{"formula": "La3YSb4Te4", "sg": "Cm", "xc": "r2SCAN+rVV10", "formation enthalpy [eV atom⁻¹]": -1.44}
{"formula": "monoclinic Cu3Ag3Sn4Si6P12", "sg": "C2, No. 5", "xc": "HSE", "calculated direct gap Eg^dir [eV]": 0.54, "calculated density [g cm⁻³]": 4.71}
{"formula": "CdZnTe2", "sg": "I-42d", "xc": "HSE06+D3", "electronic dielectric constant": 7.19, "frequency of the lowest-lying optic mode at the zone centre [cm⁻¹]": 40, "maximum zone-center phonon frequency with LO-TO splitting [cm⁻¹]": 208}
{"formula": "hexagonal MoB2Te4", "sg": "P-6m2, No. 187", "xc": "r2SCAN+rVV10", "formation enthalpy [eV atom⁻¹]": -0.04}
{"formula": "orthorhombic V2RuSi", "sg": "Ama2, No. 40", "xc": "r²SCAN", "elastic shear modulus [GPa]": 136, "Young's modulus E [GPa]": 345}
{"formula": "Sm2Hg2W3O12(SO4)", "sg": "P1", "xc": "r2SCAN+rVV10", "formation enthalpy [eV atom⁻¹]": -2.31}
{"formula": "monoclinic Al2Zr5O13(011)", "sg": "P2/m, No. 10", "xc": "r²SCAN", "surface formation energy [J m⁻²]": 0.57}
{"formula": "orthorhombic MgSnO2F2", "sg": "Pmmm, No. 47", "xc": "r²SCAN", "bulk modulus B0 [GPa]": 146}
{"formula": "orthorhombic Zr3BN", "sg": "Cmcm, No. 63", "xc": "r²SCAN", "r2SCAN Fermi-surface spread of the superconducting gap Δk, including any spin-orbit correction [%]": 68, "defect-free London length λL calculated with r2SCAN, including the spin-orbit correction if any [nm]": 77, "r2SCAN superconducting coherence length in the clean limit, including any spin-orbit correction [nm]": 174, "r2SCAN λ⟨ω²⟩ with spin-orbit correction where applied [meV²]": 484, "ω_log (r2SCAN, with any SOC correction) [meV]": 23.7}
{"formula": "monoclinic PbTi3O7", "sg": "P21/m, No. 11", "xc": "HSE", "remark": "without LO-TO splitting", "highest-frequency Γ mode without LO–TO splitting [cm⁻¹]": 845}
{"formula": "rhombohedral trifluoramine oxide", "sg": "R3m, No. 160", "xc": "HSE", "calculated band gap [eV]": 7.85}
{"formula": "GeSi7C8", "sg": "C2", "xc": "r²SCAN", "calculated density [g cm⁻³]": 3.60, "energy relative to competing phases [meV per atom]": 48, "atomisation energy per atom [eV atom⁻¹]": 6.31}
{"formula": "trigonal Cu3ZrTeI5", "sg": "P31, No. 144", "xc": "r2SCAN+rVV10", "calculated band gap [eV]": 1.28}
{"formula": "orthorhombic BiAuO2", "sg": "Pnma, No. 62", "xc": "r²SCAN", "V/N [A^3/atom]": 16.9}
{"formula": "rhombohedral CdInSbTe", "sg": "R3m, No. 160", "case": "non-spin-polarized", "xc": "r²SCAN", "formation enthalpy [eV atom⁻¹]": -0.28}
{"formula": "orthorhombic GdInWO6", "sg": "Pna21, No. 33", "xc": "r²SCAN", "bulk modulus B0 [GPa]": 161}
{"formula": "triclinic V2W2O11", "sg": "P-1, No. 2", "xc": "r2SCAN+U", "elastic shear modulus [GPa]": 55, "Young's modulus E [GPa]": 136}
{"formula": "Li2Cu5S5", "sg": "R3m", "xc": "r2SCAN, from the optical spectrum", "Drude plasma energy ħω_p [eV]": 3.06}
{"formula": "trigonal SbTe", "sg": "P-3m1, No. 164", "xc": "rev-vdW-DF2", "V/N [A^3/atom]": 32.5}
{"formula": "Cs2W3Mo3Te3Se3", "sg": "P-6", "xc": "r2SCAN+rVV10", "net magnetization [μB/atom]": 0.00}
{"formula": "tetragonal V5MoGe2", "sg": "P-4m2, No. 115", "xc": "anisotropic Eliashberg theory in PBEsol", "superconducting critical temperature Tc (anisotropic Migdal–Eliashberg) [K]": 24.5}
{"formula": "tetragonal CuBe4O5", "sg": "P42/mmc, No. 131", "xc": "r2SCAN+U", "net magnetization [μB/atom]": 0.00}
{"formula": "monoclinic lithium metaborate(31-1)", "sg": "C2/m, No. 12", "xc": "r²SCAN", "surface formation energy [J m⁻²]": 0.32}
{"formula": "rhombohedral V3Os5CuGe", "sg": "R3m, No. 160", "xc": "r²SCAN", "bulk modulus B0 [GPa]": 300}
{"formula": "orthorhombic scandium monogermanide", "sg": "Cmcm, No. 63", "xc": "r²SCAN", "formation enthalpy [eV atom⁻¹]": -0.90}
{"formula": "Au4Cd3Zn", "sg": "P4/mmm", "xc": "r²SCAN", "calculated density [g cm⁻³]": 13.68, "energy relative to competing phases [meV per atom]": 11, "atomisation energy per atom [eV atom⁻¹]": 2.50, "density of states at the Fermi level [per eV per atom]": 0.25}
{"formula": "β-hafnium molybdate", "sg": "C2/c, No. 15", "xc": "r²SCAN", "V/N [A^3/atom]": 12.9}
{"formula": "InGa2Se4", "sg": "Cc", "xc": "r2SCAN+rVV10", "V/N [A^3/atom]": 27.2}
{"formula": "MgZnSiO4", "sg": "Pnma", "xc": "DD-r2SCANH with spin-orbit coupling", "energy by which the lowest direct gap exceeds the band gap with the DD-r2SCANH functional [eV]": 0.00}
{"formula": "tetragonal MgTlSb", "sg": "P4/nmm, No. 129", "xc": "r2SCAN+rVV10", "calculated band gap [eV]": 0.41}
{"formula": "orthorhombic Mg2FeAl3O8", "sg": "Imm2, No. 44", "xc": "r2SCAN+U", "V/N [A^3/atom]": 9.6}
{"formula": "Zn4Si8O17(BO3)2", "sg": "P1", "case": "(011) surface", "xc": "r²SCAN", "remark": "may be polar", "surface formation energy [J m⁻²]": 1.12}